Calculated properties

With optB86b-vdW, we obtain for LiNa5Se6 (space group P-62m) (at p = 3 GPa) (remark: doubtful: the k-mesh, or the interpolation on it, may be too coarse) a density of states within about 0.4 eV of the Fermi energy of 0.289 states/eV per atom.
With DFT (PBEsol), we obtain for Ba2O6RuTa (space group Fm-3m) (remark: without LO-TO splitting) a top zone-centre optical mode of 785 cm-1.
Calculations on Zr3HfTi4Si8 (space group Pmm2) with DFT (PBE) yield a density of states within about 0.4 eV of the Fermi energy of 0.575 states/eV per atom.
Calculations on L12 trinickel silicide (-1% biaxial strain parallel to (001)) with DFT (PBEsol) yield a lowest zone-center optical phonon frequency (negative if imaginary) of 208.7 cm-1.
Calculations on Ruddlesden–Popper O7Sr3Ti2 with HSE06 hybrid DFT yield a calculated Eg of 3.36 eV. In the lab, it shows a band gap of 3.2 eV (layered perovskite).
With DFT-LDA, we obtain for Si4Ti3Zr (space group Pmmm) a ρ_calc of 4.919 g/cm³, an average nearest-neighbor distance of 2.606 Å, a unit-cell edge length a of 3.641 Å, a b-axis lattice constant of 4.241 Å, a unit cell dimension c of 7.588 Å and a mean bond length between the Zr site and its 12 nearest neighbours of 2.787 Å.
Calculations on CoPt3Ni2 (space group P2/m) with DFT (PBEsol) yield a net spin moment of 0.71 μ_B/atom.
With DFT (PBE), we obtain for α-MoSi2 (space group I4/mmm) (+1.6% uniaxial strain along [110], other dimensions held) a density of states within about 0.2 eV of the Fermi energy of 0.085 states/eV per atom, a total energy per atom referenced to zero strain of 4.474 meV/atom and a uniaxial stress (tension positive) of 6.638 GPa.